* kesterite ZnAg2GeS4 [I-4]: DFT-HSE06 wavenumber of the strongest Raman band above 50 cm⁻¹ at the HSE06 level 367 1/cm, Raman scattering efficiency of the strongest peak above 50 cm⁻¹ (HSE06) 1370.8 10⁻⁹ per cm and steradian, HSE06 Raman efficiency summed over all non-longitudinal modes above 50 cm⁻¹ 3412.6 10⁻⁹ per cm and steradian, fraction of the total integrated Raman intensity in the strongest peak (HSE06) 40 %, maximum phonon frequency ω_max at Γ (HSE06, no NAC) 381 1/cm
* CaSiTeO6 [P312]: DFT-HSE06 wavenumber of the strongest Raman band above 50 cm⁻¹ at the HSE06 level 765 1/cm, Raman scattering efficiency of the strongest peak above 50 cm⁻¹ (HSE06) 236.9 10⁻⁹ per cm and steradian, HSE06 Raman efficiency summed over all non-longitudinal modes above 50 cm⁻¹ 312.3 10⁻⁹ per cm and steradian, fraction of the total integrated Raman intensity in the strongest peak (HSE06) 76 %, maximum phonon frequency ω_max at Γ (HSE06, no NAC) 769 1/cm